Ca$_{2}$RhAu$_{3}$Ge$_{4}$ (P$\bar{4}$m2) by r2SCAN -> V/N 19.8 Å³ per atom
La$_{5}$Sn$_{2}$Se$_{2}$ (Cmce) by r2SCAN+rVV10 -> 5d orbital population per La atom (occupied states) 2.2, occupied La 5d band centre relative to E$_{F}$ -2.05 eV, 4f orbital population per La atom (occupied states) 0.1, occupied La 4f band centre relative to E$_{F}$ -1.81 eV, 5s orbital population per Sn atom (occupied states) 1.3, occupied Sn 5s band centre relative to E$_{F}$ -7.28 eV
FeIr$_{2}$Cu (C2/m) by r2SCAN -> largest sphere-integrated spin magnetisation 3.23 Bohr magnetons
BiAm$_{3}$Ru$_{4}$O$_{14}$ (R$\bar{3}$m) by r2SCAN -> absolute value of the spin moment μ$_{S}$ at the Am site (SOC included) 5.00 Bohr magnetons, net spin magnetic moment including spin–orbit interaction 13.56 μB per formula unit
Zr$_{3}$RhAu$_{2}$Zn$_{3}$ (P$\bar{6}$2m) by r2SCAN -> ε″ (interband, 3 eV) 16, ε″ (interband, 5 eV) 8.2
Gd2ZnTiO6 (P21/c) by r2SCAN -> Pugh's ductility index (B/G) 2.38, P-wave velocity V$_{P}$ 6.18 km/s, shear-wave speed c$_{s}$ 3.21 km/s, average speed of sound 3.59 km/s, θ$_{D}$ 471 K, amorphous limit of the lattice thermal conductivity 1.4 W/mK
C$_{8}$H$_{12}$N$_{2}$NiO$_{4}$S$_{2}$ (P2$_{1}$) by r2SCAN+rVV10 -> bulk modulus 16 GPa
MoCoNi$_{3}$ (Cm) by r2SCAN -> electric field gradient V$_{zz}$ at Mo -3.67 ×10²¹ V/m², EFG asymmetry (Mo) 0.16, absolute value of the nuclear quadrupole coupling constant of molybdenum 1.95 MHz, highest-frequency Mo NQR line 0.583 MHz, electric field gradient V$_{zz}$ at Co 2.16 ×10²¹ V/m², EFG asymmetry (Co) 0.18
HfNiSi (Pnma) by r2SCAN -> Hf 5d PDOS at E$_{F}$ (states/eV/Hf atom) 0.16, Ni 3d PDOS at E$_{F}$ (states/eV/Ni atom) 0.14, Si 3p PDOS at E$_{F}$ (states/eV/Si atom) 0.045
C$_{11}$H$_{9}$F$_{3}$N$_{2}$O$_{3}$ (P$\bar{1}$) by r2SCAN+rVV10 shifted to the HSE06 gap -> principal refractive index at 589 nm (54° from a) 1.54, index of refraction at 589 nm along a principal axis tilted 19° from b 1.79, refractive index at 23° from [001] at a wavelength of 589 nm 1.90
Sc$_{2}$AuZn$_{2}$ (I4mm) by r2SCAN -> average net Bader charge per Sc atom 1.50 e, average net Bader charge per Au atom -1.32 e, average net Bader charge per Zn atom -0.84 e
PbTe (Cmcm) by r2SCAN shifted to the HSE06 gap+SOC -> refractive index n$_{a}$ at 589 nm 4.75, refractive index for 589 nm light polarised parallel to the b-axis 4.60, n (E ∥ c, λ = 589 nm) 5.03 [lab value: PbTe (Fm-3m): refractive index 5.48 (at 18520 nm); PbTe (rock-salt, Fm-3m): refractive index 5.65 (near infrared)]
CaV$_{4}$O$_{6}$ (P2$_{1}$/m) by HSE06 -> largest sphere-integrated V moment magnitude 1.77 Bohr magnetons
SnSi(PO$_{4}$)$_{2}$ (C2/m) by r2SCAN -> valence-band hole effective mass at an angle of 5° to c 2.3 m_0, m$_{h}$* along b 3.3 m_0, m$_{h}$ at 5° to the (100) plane normal 8.7 m_0
Ni$_{4}$In (I4/m) by r2SCAN -> ε″ (interband, 0.5 eV) 58, ε″ (interband, 0.75 eV) 51, ε″ (interband, 1 eV) 44, ε″ (interband, 1.25 eV) 31, ε″ (interband, 1.5 eV) 24, ε″ (interband, 2 eV) 17
tetragonal LaPrO2Te (I4mm) by r2SCAN -> electron effective mass 2.70 m_0
BaPbHgO$_{2}$Br$_{2}$ (Cm) by r2SCAN+rVV10 -> first-order pressure coefficient of the electronic gap 4.2 meV/GPa, calculated bandgap volume deformation potential α$_{V}$ -0.16 eV, calculated a$_{V}$ (lowest direct gap) 0.25 eV, bulk modulus −V(∂P/∂V) 37.6 GPa
EuGa (C2/m) by r2SCAN -> C$_{11}$ 87.3 GPa, C$_{12}$ 21.0 GPa, C$_{13}$ 30.9 GPa, C$_{22}$ 81.5 GPa, C$_{23}$ 2.8 GPa, C$_{33}$ 69.3 GPa
C$_{24}$H$_{38}$N$_{8}$O$_{8}$ (P$\bar{1}$) by r2SCAN+rVV10 -> avg. Bader vol. (C) 9.6 Å^3, avg. Bader vol. (H) 4.9 Å^3, avg. Bader vol. (O) 18.4 Å^3, avg. Bader vol. (N) 14.1 Å^3
K$_{3}$Ag$_{3}$HgCl$_{8}$ (R$\bar{3}$m) by r2SCAN+rVV10 -> NN Hg–Cl separation 2.70 Å, NN Ag–Cl separation 2.77 Å, NN K–Cl separation 3.05 Å
SrZn3Al2 (Cmcm) by r2SCAN -> ρλ product along the least favorable axis 48.0 ×10⁻¹⁶ Ω m²
Sc$_{4}$PdGaAl$_{2}$ (R$\bar{3}$m) by r2SCAN -> free-carrier plasma energy without interband screening 3.36 eV, unscreened plasma energy (minimum over polarisation directions) 3.07 eV, lowest plasmon energy 13.87 eV, total solar absorptance of an opaque surface 47 %, light transmittance τ$_{v}$ of a 10 nm layer 27 %, spectral extent of optical hyperbolicity 0.00 eV
BiAlV2O8 (P-3m1) by r2SCAN -> first-order pressure coefficient of the electronic gap 10.6 meV/GPa, calculated bandgap volume deformation potential α$_{V}$ -1.25 eV, calculated a$_{V}$ (lowest direct gap) -3.28 eV, bulk modulus −V(∂P/∂V) 118 GPa
La$_{4}$Pd$_{3}$Zn (Pmm2) by r2SCAN -> reflectance at 450 nm 43 %, reflectance at 550 nm 49 %, reflectance at 633 nm 54 %, reflectance at 650 nm 54 %
silver tetracyanoaurate (P2/c) by r2SCAN -> electron effective mass 1.60 m_0
FeNi$_{6}$Ge (P4/mmm) by r2SCAN -> V/N 11.0 Å³ per atom
Bi$_{2}$IrO$_{6}$ (P4$_{2}$/mnm) by r2SCAN -> largest sphere-integrated spin magnetisation 0.60 Bohr magnetons, min E(other magnetic orders) − min E(altermagnetic orders) -15 meV per magnetic atom
Pt$_{5}$AgGe (P4/mmm) by r2SCAN -> 5d orbital population per Pt atom (occupied states) 9.0, occupied Pt 5d band centre relative to E$_{F}$ -2.94 eV, 4d orbital population per Ag atom (occupied states) 9.8, occupied Ag 4d band centre relative to E$_{F}$ -4.33 eV, 4s orbital population per Ge atom (occupied states) 1.4, occupied Ge 4s band centre relative to E$_{F}$ -9.93 eV
Sc$_{10}$Ge$_{6}$C (P$\bar{3}$1m) by r2SCAN -> formation energy from the elements -0.94 eV per atom
Mn$_{3}$PdS$_{6}$ (R$\bar{3}$) by r2SCAN -> electric field gradient V$_{zz}$ at S 5.70 ×10²¹ V/m², EFG asymmetry (S) 0.09, absolute value of the nuclear quadrupole coupling constant of sulfur 9.57 MHz, highest-frequency S NQR line 4.79 MHz
Mg$_{6}$Ag$_{2}$Ga (Immm) by r2SCAN -> ρλ product along the least favorable axis 19.6 ×10⁻¹⁶ Ω m²
Sr$_{3}$TiIrO$_{7}$ (I4mm) by r2SCAN -> bulk modulus 158 GPa